formula & symmetry & case & theory & remark & result \\
\hline
Ti$_6$CN$_2$O$_3$ & C2/m, #12 & (1 0 0) surface plane, 19.1 Å film & DFT-HSE06 & doubtful: it includes the strain energy of another functional's geometry & surface energy 1.46 J/m² \\
La$_5$Pd$_2$Ga & Fmmm, #69 & - & HISS & - & density of states within about 0.4 eV of the Fermi level 0.786 states/eV per atom \\
CsCl-type CsAu & Pm-3m & Zn substituting for Au, 1 in 16 & DFT-r2SCAN & - & lattice constant a 4.293 Å; mean distance from the doped site to its 8 nearest neighbours 3.848 Å; change in volume per atom 1.007 % \\
La2Pd4Ga3Al & C222 & - & DFT-r2SCAN & - & lattice constant c 10.06 Å \\